Calculated properties

Calculations on type-IV clathrate Si (P6/mmm) with HSE06 hybrid DFT yield a calculated least direct gap of 1.76 eV and a calculated band gap with spin-orbit coupling of 1.68 eV. When Si (Fd-3m) is measured, the smallest direct gap is 3.35 eV (298 K, unstrained, E0' transition at zone centre). When Si (diamond structure, Fd-3m) is measured, the band gap is 1.11 eV.
With r2SCAN+rVV10, we obtain for Sn4SeBr6 (Cm) a mean Bader basin volume (Sn) of 24.8 Å³, a mean Bader basin volume (Se) of 33.5 Å³ and a mean Bader basin volume (Br) of 33.8 Å³.
Calculations on tetragonal ScFeSr₂AsO₃ (P4/nmm) with r2SCAN meta-GGA yield a hole mass (in the ab plane) of 0.70 m_e.
Calculations on triclinic Cu₂Fe₃TiP₆O₂₄ (P1) with r2SCAN+U yield an electrons per atom (filled shells, Cu 3d) of 9.2, a band centre from the Fermi level (filled shells, Cu 3d) of -3.60 eV, an electrons per atom (filled shells, Fe 3d) of 5.6, a band centre from the Fermi level (filled shells, Fe 3d) of -5.77 eV, an electrons per atom (filled shells, Ti 3d) of 1.9 and a band centre from the Fermi level (filled shells, Ti 3d) of -4.14 eV.